Computed values

Formula	Method	Remark	Result
Rb2Se3(010)/Ba4As2O(001)	r²SCAN+rVV10	-	work of separation 0.53 J m-2; shortest interatomic distance across the interface 2.45 Å; interfacial dipole energy -0.82 eV
TiSb2(112)/Mg2PN3(100)	r²SCAN+rVV10	this method failed a lab check: work of separation	work of separation 1.31 J m-2
Ti(0001) on PbF2(110) (fluorite structure)	r²SCAN+rVV10	the interface didn't stay intact; this method failed its lab check	work of separation 2.94 J m-2; adhesion work (no more than twice the surface energy of the metal) 2.94 J m-2; contact angle 77 deg
P21/m Nb2Se3(10-1) on Ia-3d Gd3Ga5O12(110)	r²SCAN+rVV10	this method failed a lab check: work of separation	work of separation 0.86 J m-2
Nb4AlC3(0001)/InBi(102)	r²SCAN+rVV10	-	work of separation 2.72 J m-2; shortest interatomic distance across the interface 2.90 Å; work function difference (Nb4AlC3 minus InBi) 0.37 eV
Pnma CaTiO3(100) on Fm-3m PbS(110)	r²SCAN+rVV10	-	work of separation 0.52 J m-2; shortest interatomic distance across the interface 2.57 Å; interfacial dipole energy -0.05 eV
P-6m2 LiPd(0001) on P21/c Ag2SiS3(001)	r²SCAN+rVV10	this method failed a lab check: work of separation	work of separation 1.26 J m-2
Ti4O5(100)/Ti(0001)	r²SCAN+rVV10	-	work of separation 3.46 J m-2; shortest interatomic distance across the interface 2.08 Å; work function difference (Ti4O5 minus Ti) -1.94 eV
Ca2Ta2O7(100)/La2SiO5(100)	r²SCAN+rVV10	-	work of separation 1.64 J m-2; shortest interatomic distance across the interface 1.97 Å; interfacial dipole energy 1.24 eV
Ge2Sb2Te5(0001)/TiO2(101) [I4_1/amd]	r²SCAN+rVV10	-	work of separation 0.28 J m-2; shortest interatomic distance across the interface 3.06 Å; interfacial dipole energy -0.61 eV
CoGe2(110)/Pt2Si(112)	r²SCAN+rVV10	-	work of separation 2.80 J m-2; shortest interatomic distance across the interface 2.16 Å; work function difference (CoGe2 minus Pt2Si) -0.79 eV
Sr2PdO3(101)/BaTe3(100)	r²SCAN+rVV10	-	work of separation 0.36 J m-2; shortest interatomic distance across the interface 3.18 Å; interfacial dipole energy -2.20 eV
Li(110)/Cs2ZrCl6(110)	r²SCAN+rVV10	this method failed a lab check: work of separation	work of separation 0.34 J m-2
Tb(0001)/MgF2(100)	r²SCAN+rVV10	this method failed a lab check: work of separation	work of separation 0.95 J m-2
InGaSb2(001) [zincblende (100)]/GaO2H(100)	r²SCAN+rVV10	-	work of separation 0.44 J m-2; shortest interatomic distance across the interface 2.81 Å; interfacial dipole energy -0.20 eV
Ru(0001) on Hf-ended SrHfO3(010) (orthorhombic perovskite structure)	r²SCAN+rVV10	this method failed a lab check: a work of adhesion's change between two substrates	work of separation 1.68 J m-2; adhesion work (no more than twice the surface energy of the metal) 1.68 J m-2; contact angle 119 deg